- bare TiN(100) surface, reaction [C8H17S]* + Mo(CO)6 → [C8H17S]Mo(CO)5* + CO at a full inhibitor layer of 1-octanethiol (bound by OctSH → C8H17S* + ½ H2; 5.6 per nm²), 10 Pa gas pressure, 1.78 nm² cell: transition-state theory on r2SCAN+rVV10 (remark: not checked against measurements; from a constrained structure, not a true saddle; the final products' energy is unknown; with estimated vibrations) log₁₀ of the net reaction rate per surface site (s⁻¹) at 150 °C, side reactions ignored -111.9, log₁₀ of the net reaction rate per surface site (s⁻¹) at 250 °C, side reactions ignored -90.9, log₁₀ of the net reaction rate per surface site (s⁻¹) at 350 °C, side reactions ignored -76.6